Calculated properties

We ran PET-OMAD-S (machine-learned potential) on monoclinic InAlGa4As2Sb4 in C2 and found that its heat of formation is -0.16 eV per atom.

When rhombohedral ordered CoPSe0.75S0.25 in R3 is calculated with DFT (r2SCAN), the heat of formation is -0.48 eV per atom.

When cubic GaCsH4 in F-43m is calculated with vdW-DF-cx, the heat of formation is -0.30 eV per atom.

We ran DFT-LDA on tetragonal SnOsBe in I4mm and found that its heat of formation is 0.04 eV per atom.

When trigonal In2CF2 in P-3m1 is calculated with DFT (PBEsol), the heat of formation is -0.78 eV per atom.

We ran r2SCAN+SOC on CdWS4 in I41/a and found that its heat of formation is -0.54 eV per atom.

When cubic SnCo2Y in Fm-3m is calculated with MACE-MPA-0 (machine-learned potential), the heat of formation is -0.24 eV per atom.

We ran r2SCAN+SOC on MgV3N in Pm-3m and found that its heat of formation is -0.38 eV per atom.

We ran hybrid DFT (HSE06) on orthorhombic PtZnMoTa in Pmmm (remark: doubtful: it includes the strain energy of another functional's geometry) and found that its heat of formation is -0.31 eV per atom.

When Na3AuSe2 in R-3c is calculated with WC (remark: doubtful: it includes the strain energy of another functional's geometry), the heat of formation is -0.85 eV per atom.

We ran OFR2 on tetragonal SnGaZn5 in P4/mmm and found that its heat of formation is 0.16 eV per atom.

When rhombohedral TaBiCaBaO6 in R3 is calculated with r2SCAN+D3(BJ), the heat of formation is -2.79 eV per atom.